Computed values

formula & space group & system & method & result \\
\hline
PtRhIr2 & P4/mmm, no. 123 & neutral platinum antisite on the rhodium site (PtRh), supercell size: 32 atoms & r²SCAN & density of states within about 0.4 eV of the Fermi level 1.255 states/eV per atom \\
GaAu & - & (10-10)-oriented film, thickness ≈ 10 Å, Pb substituted for the outermost Ga & BEEF-vdW & work function 3.9 eV \\